Formula & Case & Method & Remark & Result \\
\hline
substitutional fluorine impurity (F_O) in amorphous InGaZnO$_4$ & parent site O, CN = 4: Zn 1.91 Å, In 2.16 Å, In 2.16 Å, In 2.29 Å, Fermi level: CBM, references: ½F$_2$, ½O$_2$ & HSE06 (relaxed in HSE06) & a learned potential made the glass; not checked against measurements; one site in one model; includes a lasting rearrangement of the glass & defect formation energy, q = -1 1.32 eV \\
Mg and Si co-doped wurtzite GaN (8.33% and 8.33% of cation sites, respectively) & (0001) thin film under 0% biaxial strain, one quasirandom Ga$_{40}$Mg$_4$Si$_4$N$_{48}$ supercell & r2SCAN & not checked against measurements & square of the thickness-mode electromechanical coupling factor k$_t$ 1.5 % \\
amorphous In-Zn oxide (In:Zn = 2:1) & O atom (bonded to 3 In and 1 Zn; 2.98 Å from the defect) at an O vacancy (charge +2; the missing O was bonded to 3 In and 1 Zn; nearest metals Zn at 1.9 Å, In at 2.3 Å, In at 2.6 Å, In at 2.7 Å and In at 3.2 Å) & LAK on r2SCAN geometries & such values missed their lab check; a learned potential made the glass & ¹⁷O quadrupole coupling constant (C_Q) 2.38 MHz \\
zincblende SiGe & $\mathrm{Ni_{Si}}$ center, atomically ordered alloy, net magnetization 1 μB/cell (q = +1), 2 μB/cell (q = 0) & HISS & the same atoms are lower as another defect; the spin is unsure; such values missed their lab check & luminescence band width at 0 K for capture of an electron by the defect with charge +1 0.08 eV \\
HfO$_2$, polar orthorhombic Pca21 structure, O sublattice 6.25% vacant with no charge compensation & unstressed, Hf$_{32}$O$_{60}$ simulation cell, uniform polarization switching through a tetragonal intermediate structure & HSE06 on r2SCAN+rVV10 geometries & not checked against measurements & switching barrier E$_b$ 67.5 meV per formula unit \\
W6/Ag(111) & most favorable adsorption geometry found, cluster unreacted with the surface & r2SCAN+rVV10 & this method missed its lab check; rests on an intact structure that is metastable against reacting with the surface & cluster binding energy per atom vs. separated adatoms on the surface (positive = bound) 3.04 eV; detachment energy of one atom to an isolated adatom 3.62 eV; energy per atom relative to the bulk metal 2.97 eV; E$_{bind}$ per atom, free-atom reference (positive = stable) 5.39 eV; E_4 + E_2 − E$_N$ (adsorbed clusters, N the total number of atoms) 4.52 eV; E_3 + E_3 − E$_N$ (adsorbed clusters, N the total number of atoms) 3.85 eV \\
the aqueous cleavage of the Zr-N bond of Zr(OH)3-NHZr(OH)3 (a cluster model of the oxidised surface of a nitride of Zr) by HF with H3O⁺ & 3 further explicit waters, etchant at 1 mol/L, its parts already together, a path on which the metal first binds the new group & ωB97M-V/SMD//B3LYP-D4 & this method missed its lab check; no saddle was found, so a constrained structure stands in for it; includes the metal's uptake of water; the metal may hold too few waters; forms with a further bridge, which can be much lower, were left out & G(TS2) − G(separated reactants) for the Zr–N bond-breaking step at 25 °C -169.2 kJ mol⁻¹ \\
amorphous multicomponent oxide with In, Ga and Zn cations in a mole ratio of 1:3:6 & metal atom (of those within 4 Å) whose 1s level changes most at interstitial H (charge +1) & r2SCAN ΔSCF & not checked against measurements; a learned potential made the glass; without the cell's charged background, about 0.2 eV higher per unit of positive charge; some sites aren't minima in HSE06; some sites include a lasting rearrangement of the glass & Zn 2p ⟨ΔE$_b$⟩ over 10 Zn sites (zero at the mean Zn binding energy of the film without defects) 0.34 eV; lower end of the range of Zn 2p binding-energy shifts ΔE$_b$ at 10 Zn sites (zero at the Zn mean of the film without defects) -0.25 eV; shift in Zn 2p core-electron binding energy (ΔCEBE) from the Zn average of the film without defects, maximum of 10 zinc sites 1.15 eV; mean Zn 2p core-level binding-energy shift over the 3 sites bonded to 3 O (relative to the Zn mean in the defect-free film) 0.69 eV; mean Zn 2p core-level binding-energy shift over the 5 sites bonded to 4 O (relative to the Zn mean in the defect-free film) 0.36 eV \\
the gas-phase dissociative electron attachment e⁻ + Zr(NEtMe)2 → Zr(NEtMe) + NEtMe⁻ & - & B2GP-PLYP-D3(BJ)//ωB97X-D3(BJ) & not checked against measurements; a ground state's spin is unsure & thermochemical threshold at 0 K 3.32 eV \\
an isolated pair of neutral Cd and Hf atoms & lowest electronic state found, relative to the separate atoms & scalar-relativistic r2SCAN & not checked against measurements; lacks spin-orbit coupling, which matters here & interaction energy at a separation of 1.1 Å 160.2 eV; interaction energy at a separation of 1.2 Å 104.5 eV; interaction energy at a separation of 1.3 Å 68.93 eV; interaction energy at a separation of 1.4 Å 45.92 eV; interaction energy at a separation of 1.5 Å 30.87 eV; interaction energy at a separation of 1.6 Å 20.92 eV \\
an isolated pair of neutral Co and Cs atoms & lowest electronic state found, positive if the Cs end is positive & scalar-relativistic r2SCAN & - & dipole moment with the atoms 2.2 Å apart 6.61 D; dipole moment with the atoms 2.4 Å apart 7.12 D \\
gaseous Si(CH2SiMe3)Cl3 & name: trichloro(trimethylsilylmethyl)silane & binary-encounter-Bethe (BEB) theory on Hartree-Fock orbitals with an ωB97M-V threshold & not checked against measurements & total electron impact ionisation cross-section at 12 eV 0.201 Å²; total electron impact ionisation cross-section at 15 eV 2.20 Å²; total electron impact ionisation cross-section at 20 eV 8.31 Å²; total electron impact ionisation cross-section at 30 eV 17.0 Å²; total electron impact ionisation cross-section at 50 eV 24.0 Å²; total electron impact ionisation cross-section at 70 eV 25.4 Å² \\